{"formula": "SiGe", "sg": "P3m1", "case": "(0001)-plane biaxial strain: +1.2%", "xc": "LDA", "V/N [Å³ per atom]": 21}